{"formula": "Zr(NMe2)4 adsorbed on fluorinated α-Al2O3(0001), with 15.3 bridging F per nm²", "case": "coverage 0.73 per nm², intact", "xc": "r2SCAN+rVV10", "surface deformation energy [eV]": 0.00, "molecular deformation energy on adsorption [eV]": 0.10, "adsorbate-surface interaction energy E_int at the adsorbed geometry [eV]": -0.68, "dispersion component of the adsorption energy from the nonlocal correlation functional [eV]": -0.58}
{"formula": "the gas-phase dissociative electron attachment e⁻ + GeEtCl3 → GeEtCl2⁻ + Cl", "xc": "ωB97M-V//ωB97X-D3(BJ)", "remark": "not checked against measurements", "minimum energy thermochemically required for the reaction at 0 K [eV]": 1.13}
{"formula": "diamond cubic silicon", "sg": "Fd-3m, No. 227", "case": "complex of a fluorine interstitial defect and a substitutional sulfur dopant (F_i–S_Si), in its lowest form at each charge", "xc": "HSE06 hybrid DFT", "remark": "it may have changed its form", "E_f(ε) − E_f(0) for charge state q = +1 with EF at the VBM, biaxial strain ε = -2% in the (001) plane, most favorable orientation [meV]": 205, "E_f(ε) − E_f(0) for charge state q = +1 with EF at the VBM, biaxial strain ε = +2% in the (001) plane, most favorable orientation [meV]": -54, "change in defect formation energy at +1% strain under uniaxial stress along [110] for charge state +1, most favorable orientation, Fermi level at the VBM [meV]": -88}
{"formula": "ordered Hf0.5Zr0.5O2", "sg": "Pc, No. 7", "case": "complex of a hydrogen interstitial defect and a substitutional fluorine impurity at the oxygen site (H_i–F_O), polar orthorhombic phase, Hf and Zr in alternate (001) planes, charge -2, at a 3-fold site of O, C1 symmetry, atom: the defect's F, with 1 Hf, 1 H, 2 Zr and 4 O as neighbours", "xc": "r2SCAN meta-GGA", "largest eigenvalue of the on-site force-constant matrix (all other atoms held fixed) [eV/Å²]": 12.3, "on-site force constant along the intermediate principal axis (all other atoms fixed) [eV/Å²]": 8.66, "on-site force constant along the softest direction (all other atoms fixed) [eV/Å²]": 5.01}
{"formula": "a-InZnO (In:Zn = 1:1)", "case": "In atom (bonded to 5 O; 2.51 Å from the defect) at interstitial H (charge +1; as a hydroxyl; nearest metals Zn at 2.4 Å, In at 2.5 Å, Zn at 2.6 Å, In at 2.7 Å and Zn at 2.7 Å)", "xc": "LAK on r2SCAN geometries", "remark": "such values missed their lab check, which had only other elements; a learned potential made the glass; includes a lasting rearrangement of the glass", "¹¹⁵In C_Q [MHz]": -150}
{"formula": "elementary step cyclo[C(CO)CHCHCHCH]* → cyclo[CCHCHCHCH]* + CO* over Rh(211)", "xc": "harmonic transition-state theory on rev-vdW-DF2", "remark": "this method missed its lab check on barriers", "lg(k_fwd/s⁻¹) at 200 °C": 6.5, "lg(k_fwd/s⁻¹) at 300 °C": 7.8, "lg(k_fwd/s⁻¹) at 400 °C": 8.7, "log10 kb (s⁻¹ per site, unit coverages) at 300 °C": 0.1, "reactive sticking coefficient at 300 °C (log10)": 0.0}
{"formula": "Ti5Si3", "sg": "P63/mcm", "case": "0.2 at.% excess Si", "xc": "RPBE + transition-state theory with r2SCAN vibrations", "remark": "the same calculation in r2SCAN missed its lab check on diffusion in compounds; a lower path may exist", "activation energy for net-transport (non-tracer) diffusion of Ti along the c axis at 300 °C [eV]": 3.13, "log₁₀ of the c-axis Ti diffusivity for net mass transport (not the tracer diffusivity) in cm²/s at 100 °C": -44.4, "log₁₀ of the c-axis Ti diffusivity for net mass transport (not the tracer diffusivity) in cm²/s at 300 °C": -29.6, "log₁₀ of the c-axis Ti diffusivity for net mass transport (not the tracer diffusivity) in cm²/s at 400 °C": -25.5}
{"formula": "alpha-quartz silica", "case": "substitutional scandium impurity at the silicon site (Sc_Si), charge +1, spin 1, about C1 symmetry, nucleus: O with 2 Si at 1.62 Å, 5.2 Å from the atom with the most spin", "xc": "r2SCAN on HSE06 geometries", "remark": "a lower, rearranged state exists; in a test radical the isotropic part was over 25% off the all-electron value", "¹⁷O isotropic hyperfine coupling constant [MHz]": -4.92, "anisotropic ¹⁷O hyperfine coupling constant b (A∥ = a + 2b) [MHz]": -10.4}
{"formula": "amorphous form of In2O3", "case": "In atom (bonded to 5 O; 2.73 Å from the defect) at interstitial H (charge +1; as a hydroxyl; nearest metals In at 2.5 Å, In at 2.6 Å, In at 2.7 Å, In at 2.7 Å and In at 2.7 Å)", "xc": "r2SCAN meta-GGA", "remark": "such values missed their lab check, which had only other elements; a learned potential made the glass", "¹¹⁵In C_Q [MHz]": 175, "asymmetry parameter η of the electric field gradient tensor": 0.88}
{"formula": "amorphous Ga2O3", "case": "Ga atom (neighbours O at 1.83, 1.86, 1.88 and 1.95 Å; nearest metal Ga at 3.00 Å; 1.92 Å from the defect) at an O vacancy (charge +2; the missing O was bonded to 4 Ga; nearest metals Ga at 1.9 Å, Ga at 2.1 Å, Ga at 2.4 Å, Ga at 2.6 Å and Ga at 3.1 Å)", "xc": "r2SCAN meta-GGA", "remark": "not checked against measurements; a learned potential made the glass; without the cell's charged background, about 0.2 eV higher per unit of positive charge; with the core hole its sign may differ", "Ga 1s binding energy shift in the initial-state approximation, relative to the Ga mean in the pristine film [eV]": 0.49, "ΔEB(Ga 1s, initial state) with respect to the same site in the defect-free cell [eV]": 0.43}
{"formula": "orthorhombic dinickel silicide", "case": "r2SCAN structure, axes b < a < c", "xc": "PBEsol + Boltzmann transport with a constant mean free path", "remark": "the same calculation in r2SCAN missed its lab check; the mean Hall coefficient's sign depends on the scattering that is assumed", "initial slope dρ_H/dB of the ordinary Hall resistivity for B ∥ a at 295 K (negative if electron-like) [×10⁻¹⁰ m³/C]": -0.232, "low-field Hall coefficient R0 for H ∥ b at T = 295 K [×10⁻¹⁰ m³/C]": -1.72, "ordinary Hall resistivity per unit field ρH/B at 295 K for weak B along c (negative for electron-like conduction) [×10⁻¹⁰ m³/C]": 0.116, "directional mean of the ordinary Hall coefficient for ωcτ ≪ 1 at 295 K (RH < 0 for electrons) [×10⁻¹⁰ m³/C]": -0.612}
{"formula": "amorphous Si3N4 substrate covered with NH2 at 4.3 per nm² and NH at 4.3 per nm²", "case": "etch step (*N)2Si(OH)2 + H2O(g) → (*N)Si(OH)3 + *NH (H2O breaking the Si-N back bond; once the site has reacted with 1 H2O), at the Si that starts bonded to O at 1.63, O at 1.66, N at 1.75 and N at 1.79 Å, whose 1.75 Å bond breaks, 1.16 nm² cell", "xc": "r2SCAN+rVV10", "remark": "this method missed its lab check on barriers; its edge-sharing tetrahedra may be unusually reactive; one patch of a glass that a learned potential made; one site of one small amorphous model; the surface is metastable, as it has a lower form", "Ea (from the adsorbed state) [eV]": 1.80, "barrier height relative to the separated reactants [eV]": 1.19, "energy barrier for the reverse reaction [eV]": 1.13}
{"formula": "single Cl atom adsorbed on free-standing pentagonal PdS2 monolayer", "xc": "r2SCAN+rVV10", "remark": "such values missed their lab check", "donor level (+/0) above Ev [eV]": -0.24, "donor level (+/0) below Ec [eV]": 1.68, "Fermi-level position of the +1/0 charge-state transition, with the vacuum level as zero [eV]": -6.00, "acceptor level (0/-) above Ev [eV]": 1.29, "acceptor level (0/-) below Ec [eV]": 0.15, "Fermi-level position of the 0/-1 charge-state transition, with the vacuum level as zero [eV]": -4.47}
{"formula": "gaseous Mo(O)MeCl⁻", "case": "doublet, anion of: chloro(methyl)oxomolybdenum", "xc": "B2GP-PLYP-D3(BJ)//ωB97X-D3(BJ)", "electronic energy difference E(quartet) − E(doublet) [eV]": 0.32}
{"formula": "polar orthorhombic (Pca21) ZrO2 with Gd on 12.5% of the cation sites, Ti on 6.25% of the cation sites and compensating vacancies on 3.12% of the O sites", "case": "stress-free, one quasi-random Zr26Gd4Ti2O62 cell", "xc": "HSE06 hybrid DFT", "remark": "the polar phase is strongly distorted", "mean static dielectric constant at fixed strain": 26.8, "clamped static relative permittivity along a (long axis)": 22.6, "clamped static relative permittivity along b": 27.9, "static dielectric tensor component ε33 at fixed strain, with 3 along the polar axis c": 29.9}
{"formula": "aluminum nitride (AlN)", "sg": "P63mc, No. 186", "case": "extrinsic-type stacking fault on the (0001) plane", "xc": "LDA on r2SCAN geometries", "change in electron potential energy across the fault in the direction of the cation face [eV]": -0.838}